Calculated properties

compound  space group  case  functional  remark  result  lab value
NaIrS2  #164  -  PET-OMAD-S (machine-learned potential)  -  elastic constant C44 24.78 GPa; Poisson's ratio (Hill average) 0.278; longitudinal speed of sound in a polycrystal 4.388 km/s; transverse speed of sound in a polycrystal 2.432 km/s; elastic Debye temperature 309.0 K  -
Ga3AlP4  P-4m2  -0.75% biaxial strain in the (001) plane  LAK  -  volume 20.8 Å³/atom  -
Zr3Co4Ge4  #71  -  PBEsol  -  energy of formation -0.72 eV/atom  -
TaRuGe  #187  -  HSE12s  -  calculated band gap 0.00 eV  -
ZrSn3S8  #166  fixed ZrSn3Se8 cell  HSE06+D3(BJ)  -  calculated band gap 1.34 eV  -
Ti3Al5  #65  -  LDA  doubtful: it includes the strain energy of another functional's geometry  energy of formation -0.41 eV/atom  -
SiH3I  #31  -  LDA  -  calculated band gap 2.48 eV  -
alpha-Ga2O3  -  -  PET-OMAD-S (machine-learned potential)  -  mean lattice thermal conductivity at 300 K 13.94 W/(m K); lattice thermal conductivity across the c axis at 300 K 12.97 W/(m K); lattice thermal conductivity along the c axis at 300 K 15.90 W/(m K); mean lattice thermal conductivity at 300 K with a single isotope of each element 14.06 W/(m K)  Ga2O3 (β, C2/m): thermal conductivity 0.2 W/(cm K)